Within HSE06, Cl1 F1 Lu2 O6 S2 (Pm, no. 6) is found to have a computed bandgap of 6.59 eV.